Calculated properties

DFT-HSE06 run on NbNaO3 (space group Pm-3m), 4 GPa (remark: without LO-TO splitting) finished: top optical phonon = 562 cm-1
DFT-PBEsol run on PtIrMnMg (space group F-43m) (remark: not the ground state) finished: bulk modulus = 184 GPa
DFT-PBEsol run on Sr2AsI (space group R-3m) finished: mean electron mass = 0.40 m_e
HSE12 run on NiPt2Fe8Mn (space group Pmm2) finished: net moment = 2.5 μB/atom
SevenNet-l3i5 (machine-learned potential) run on TiMoGe4 (space group F222) finished: energy of formation = -0.3 eV/atom
MACE-MPA-0 (machine-learned potential) run on CoIr3 (space group I4/mmm), -2% uniaxial strain parallel to [001] finished: volume = 14 Å³/atom
GFN1-xTB (tight binding) run on Mo2WNbSe8 (space group Imm2) (remark: doubtful: it relaxed to a cell whose proportions differ from the given one's by over 8%) finished: density of states within about 0.4 eV of the Fermi level = 0.357 states/eV per atom
DFT-PBEsol run on Zn3BeTe4 (space group P-4m2) finished: volume = 26 Å³/atom
rVV10 run on Si2H7NS (space group Cc), under biaxial strain of +1.5% in the (001) plane (remark: doubtful) finished: hole mass (harmonic mean over directions) = 1.972 m_e
OFR2 run on GaGeP (space group P3m1) finished: median energy of the optical transitions = 3.935 eV
DFT-HSE06 run on NiCoHfSi3 (space group R3m) finished: density of states within about 0.2 eV of the Fermi level = 0.234 states/eV per atom
PBEsol0 run on CdLiSeH (space group R-3m) finished: calculated band gap = 3.4 eV